Calculated properties

Within optB86b-vdW, a 4-layer stack of BN in Ab Bc Ca Ac stacking (sites lettered from the bottom, anions in capitals) (remark: not checked against measurements) is found to have a site-averaged electrostatic potential difference φ_2 − φ_1 (layers indexed bottom to top) of 163.0 mV, a site-averaged electrostatic potential difference φ_3 − φ_2 (layers indexed bottom to top) of 144.1 mV and a site-averaged electrostatic potential difference φ_4 − φ_3 (layers indexed bottom to top) of -19.1 mV.

a 4-layer stack of WSe2 in AbA CaC AcA CaC stacking (sites lettered from the bottom, anions in capitals) was studied in LDA (remark: not checked against measurements), where its site-averaged electrostatic potential difference φ_2 − φ_1 (layers indexed bottom to top) equals 76.5 mV, its site-averaged electrostatic potential difference φ_3 − φ_2 (layers indexed bottom to top) equals 1.1 mV and its site-averaged electrostatic potential difference φ_4 − φ_3 (layers indexed bottom to top) equals -13.2 mV.